Computed values

Within rev-vdW-DF2, solid Y(hfac)3(C4H6N2)2 (C4H6N2 has SMILES Cn1ccnc1) (disordered molecular solid treated as ordered, C2/c symmetry, primitive cell of 2 formula units, packing assumed from the corresponding dysprosium compound) (remark: this method missed its lab check on differences between like compounds; this functional's sublimation energies depend on the pseudopotentials) is found to have a sublimation energy excluding zero-point and thermal contributions of 165.5 kJ/mol, a ΔH_subl at T = 298 K of 158.2 kJ/mol, a cohesive energy of the crystal relative to unrelaxed molecules of 180.9 kJ/mol and a molecular relaxation energy (gas-phase minimum minus isolated molecule at its crystal geometry) of -15.4 kJ/mol. Within PBE0-D4//rev-vdW-DF2, solid Nd(iPr-guan)3 (molecular solid crystallizing in C2/c, primitive cell containing 4 formula units) (remark: the same calculation in rev-vdW-DF2 missed its lab check on differences between like compounds) is found to have a sublimation energy excluding zero-point and thermal contributions of 120.8 kJ/mol, a sublimation enthalpy at 298 K from the static energy with a −2RT correction of 115.9 kJ/mol and a van der Waals (D4) contribution to the static-lattice sublimation energy of 156.9 kJ/mol.